the gas-phase ion-pair formation e⁻ + SiFCl → SiCl⁺ + F⁻ + e⁻ / PBE0-D3(BJ)//ωB97X-D3(BJ) (remark: not checked against measurements) / thermochemical onset at 0 K: 10.35 eV
m-hafnium oxide, lanthanum–vacancy complex (La_{Hf}–V_{O}), on the O site with 3 Hf neighbours at a mean 2.08 Å, net spin 0 μB at charge +1 and 1 μB at charge 0 / HISS (remark: the host also self-traps holes; such barriers missed their lab check, and real ones can be far lower) / Marcus hole-capture barrier, q = 0: 1.95 eV
reaction HCOOH* → HCO* + OH* on Ru(0001) precovered with 1.3 (EtCp) per nm², 1.59 nm² cell / optB88-vdW//rev-vdW-DF2 (remark: the same calculation in rev-vdW-DF2 missed its lab check on clean surfaces' barriers; any barrier to entering the layer is left out) / TS energy vs. gas-phase reactant: -0.62 eV
polar orthorhombic (Pca21) ZrO2 with Ce on 6.25% of the cation sites, with the dopants filling adjacent cation planes in turn, normal to the polar phase's c axis, stress-free, Zr30Ce2O64 cell, single domain, axis 1 the long one and 3 along the polarization as counted from fluorite / r2SCAN (remark: not checked against measurements) / elastic modulus C11: 340 GPa / elastic modulus C22: 381 GPa / elastic modulus C33: 373 GPa / elastic modulus C23: 128 GPa / elastic modulus C13: 102 GPa / elastic modulus C12: 135 GPa
amorphous Si3N4 with 4.3 NH2 and 4.3 NH per nm², inhibitor layer of ethanol (bound by EtOH → C2H5O* + H*, opening a bond of the surface), 1.16 nm² cell / r2SCAN+rVV10 (remark: this method missed its lab check on layers' densities and losses; one more molecule would fit; one patch of a glass that a learned potential made; sensitive to the site; the slab has a lower form; this layer may not form) / saturation uptake per unit area, until sites run out or further molecules gain over 1.0 eV less than the first: 1.7 molecules per nm²
the gas-phase dissociation SiCl3(NMe2)⁻ → SiCl2(NMe2) + Cl⁻ / ωB97M-V//ωB97X-D3(BJ) (remark: not checked against measurements) / ΔE_diss(0 K): 1.40 eV
Mo(C2H5)F* → MoF* + C2H5* on Mo(110) / r2SCAN+rVV10//rev-vdW-DF2 (remark: the same calculation in rev-vdW-DF2 missed its lab check) / activation energy from the adsorbed reactant: 0.62 eV
diamond cubic Si (Fd-3m), Ni on Si's site, charge -1, spin 1/2, about Cs symmetry, nucleus: Ni with 4 Si at 2.23 to 2.27 Å, part of the defect and with the most spin / DD-PBE0 on HSE06 geometries (remark: not the lowest state that a search found; the ground state is unsure) / spin-up minus spin-down electron count in the atom's Voronoi cell: 0.379 electrons